Calculated properties

According to PBEsol on HSE06 geometries, Pb on Al's site in alpha-Al2O3 [R-3c] (charge 0, spin 1/2, about C3 symmetry, nucleus: Al with 6 O at 1.82 to 1.99 Å, 2.95 Å from the atom with the most spin, mean of 3 alike) (remark: the isotropic part lacks core polarization) has a ²⁷Al Fermi contact coupling A_iso of -4.29 MHz and an axial part b of the aluminum-27 hyperfine interaction (A∥ = A_iso + 2b) of 0.33 MHz. According to PBEsol on HSE06 geometries, Au on Al's site in wurtzite AlN [P63mc] (charge +1, spin 3/2, about C3v symmetry, nucleus: Al with 4 N at 1.88 to 1.89 Å, 3.14 Å from the atom with the most spin, mean of 3 alike) (remark: the isotropic part lacks core polarization) has a ²⁷Al Fermi contact coupling A_iso of -1.42 MHz and an axial part b of the aluminum-27 hyperfine interaction (A∥ = A_iso + 2b) of 0.55 MHz.